At the r2SCAN+rVV10 level, the etch step (*CH2)(*O)2SiF + H2O(g) → (*O)2SiF(OH) + *CH3 (H2O breaking the Si-C back bond; CH2 in place of one of the site's O neighbours) on α-cristobalite SiO2(101) with 4.9 single silanols per nm² (1.63 nm² cell) shows a r(Si-O) at the TS, bond formed of 1.78 Å, a r(C-H) at the TS, bond formed of 1.34 Å, an O-H separation at the saddle point (bond broken in the reaction) of 1.23 Å, a Si-C separation at the saddle point (bond broken in the reaction) of 2.16 Å and a lower limit of the imaginary vibrational frequency at the transition state of 1178 cm^-1.